crystal	space group	system	functional	remark	result
one phosphorus atom adsorbed on a 1T-phase PtSe2 monolayer	-	-	rev-vdW-DF2	the same calculation in r2SCAN+rVV10 missed its lab check on barriers; the adatom is metastable, as it's lower once it enters or rearranges the surface; it may sink or react before it hops; the program warned about an electronic state	hopping diffusion barrier in the easiest direction 1.015 eV
am-Ga2O3	-	O atom (bonded to 3 Ga at 1.86 to 2.03 Å), quenched sample no. 8, free of defects	HSE06 on r2SCAN geometries	such values missed their lab check; a learned potential made the glass	quadrupole coupling C_Q of ¹⁷O 5.25 MHz
reaction SiH3CH3* → CH3* + SiH3* on Si-terminated CoSi2(111) precovered with 2.7 Me-amd per nm²	-	1.49 nm² cell, Me-amd: N,N'-dimethylacetamidinate	rev-vdW-DF2	this method missed its lab check on clean surfaces' barriers; the layer rearranges into a lower form than its reference; the layer has a lower arrangement that the search missed; counts from the reactant's rearranged layer; the top may be too high, as its layer is in a higher form than the reactant's; the barrier may be too low, as DFT didn't follow the whole path	activation barrier from the adsorbed reactant 2.10 eV
sinoite (Si2N2O)	-	bismuth replacing silicon (BiSi), charge -2, spin 1/2, about C1 symmetry, nucleus: O with 2 Si at 1.61 to 1.66 Å, 5.27 Å from the atom with the most spin	HSE06	this charge is never the stable one	principal ¹⁷O hyperfine value (smallest in size) -3.69 MHz; principal ¹⁷O hyperfine value (middle in size) -3.79 MHz; principal ¹⁷O hyperfine value (largest in size) -7.04 MHz; core-polarization part of the isotropic ¹⁷O hyperfine coupling 0.77 MHz
α-Al2O3	R-3c	interstitial Pt, net spin 0 μB at charge +4 and 1 μB at charge +3	DD-r2SCAN	the same atoms are lower as another defect; an unsure charge correction	transition level above valence band (+4/+3) 3.09 eV; transition level below conduction band (+4/+3) 7.06 eV
α-Ga2O3 (R-3c) doped with F on 4.17% of the O sites (2.6×10²¹ cm⁻³)	-	neutral dopants on a regular lattice, r2SCAN cell of the dopant-free crystal, SOC off	r2SCAN	not checked against measurements	Fermi level above the conduction band edge 1.796 eV
amorphous InGaZnO4 surface with 6.9 OH groups per nm²	-	band of the Ga-O stretch of O bonded to Ga and Si (mixed with the Si-O stretch of O bonded to Ga and Si; one mode per cell) at the reacting site before the step O-H* + O-SiH3* → (O)2SiH2* + H2 (earlier: SiH3(NiPr2) binds at O-H and loses NiPr2 as HNiPr2), cell area 1.2 nm²	PBEsol	not checked against measurements; one small patch, and a learned potential made the glass; rough, from few k-points	infrared intensity (per cell, summed over both in-plane directions) 17 km/mol
beta-Si3N4	P6_3/m, No. 176	titanium-magnesium pair (TiSi–MgSi), charge -1, spin 1/2, about C1 symmetry, nucleus: Si with 4 N at 1.72 to 1.74 Å, 1.74 Å from the atom with the most spin, the lower in isotropic coupling's size of 2 such	HSE06	the isotropic part lacks core polarization	principal ²⁹Si hyperfine value (smallest in size) 27.6 MHz; principal ²⁹Si hyperfine value (middle in size) 27.9 MHz; principal ²⁹Si hyperfine value (largest in size) 29.0 MHz